First-principles data

an isolated pair of neutral B and Re atoms, lowest electronic state found, the interaction energy over the bare nuclei's repulsion by scalar-relativistic r2SCAN (remark: not checked against measurements; lacks spin-orbit coupling, which matters here) -> screening function (0.7 Å apart) 0.0245, screening function (0.8 Å apart) 0.0165, screening function (0.9 Å apart) 0.0110, screening function (1 Å apart) 0.00723, screening function (1.1 Å apart) 0.00453, screening function (1.2 Å apart) 0.00259
pair of neutral P and Cl atoms in vacuum, lowest electronic state found, interaction energy divided by the bare nuclear Coulomb repulsion by scalar-relativistic r2SCAN (remark: not checked against measurements) -> screening function (1 Å apart) 0.0198, screening function (1.1 Å apart) 0.0137, screening function (1.2 Å apart) 0.00888, screening function (1.3 Å apart) 0.00537, screening function (1.4 Å apart) 0.00286, screening function (1.5 Å apart) 0.00110
an isolated pair of neutral B and Bi atoms, lowest electronic state found, the interaction energy over the bare nuclei's repulsion by scalar-relativistic r2SCAN (remark: not checked against measurements) -> screening function (0.2 Å apart) 0.221, screening function (0.25 Å apart) 0.173, screening function (0.3 Å apart) 0.137, screening function (0.35 Å apart) 0.109, screening function (0.4 Å apart) 0.0878, screening function (0.45 Å apart) 0.0718
pair of neutral Mo and Ba atoms in vacuum, lowest electronic state found, interaction energy divided by the bare nuclear Coulomb repulsion by scalar-relativistic r2SCAN (remark: not checked against measurements) -> screening function (0.8 Å apart) 0.0153, screening function (0.9 Å apart) 0.0110, screening function (1 Å apart) 0.00795, screening function (1.1 Å apart) 0.00571, screening function (1.2 Å apart) 0.00412, screening function (1.3 Å apart) 0.00293
pair of neutral Ni and Rh atoms in vacuum, lowest electronic state found, interaction energy divided by the bare nuclear Coulomb repulsion by scalar-relativistic r2SCAN (remark: not checked against measurements) -> screening function (0.3 Å apart) 0.133, screening function (0.35 Å apart) 0.104, screening function (0.4 Å apart) 0.0824, screening function (0.45 Å apart) 0.0663, screening function (0.5 Å apart) 0.0541, screening function (0.6 Å apart) 0.0341
an isolated pair of neutral He and B atoms, lowest electronic state found, the interaction energy over the bare nuclei's repulsion by scalar-relativistic r2SCAN (remark: not checked against measurements) -> screening function (0.6 Å apart) 0.0981, screening function (0.7 Å apart) 0.0654, screening function (0.8 Å apart) 0.0452, screening function (0.9 Å apart) 0.0334, screening function (1 Å apart) 0.0263, screening function (1.1 Å apart) 0.0211
pair of neutral Si and Mn atoms in vacuum, lowest electronic state found, interaction energy divided by the bare nuclear Coulomb repulsion by scalar-relativistic r2SCAN (remark: not checked against measurements) -> screening function (1 Å apart) 0.0119, screening function (1.1 Å apart) 0.00811, screening function (1.2 Å apart) 0.00563, screening function (1.3 Å apart) 0.00385, screening function (1.4 Å apart) 0.00253, screening function (1.5 Å apart) 0.00153
an isolated pair of neutral N and Tl atoms, lowest electronic state found, the interaction energy over the bare nuclei's repulsion by scalar-relativistic r2SCAN (remark: not checked against measurements) -> screening function (0.2 Å apart) 0.218, screening function (0.25 Å apart) 0.170, screening function (0.3 Å apart) 0.133, screening function (0.35 Å apart) 0.104, screening function (0.4 Å apart) 0.0834, screening function (0.45 Å apart) 0.0676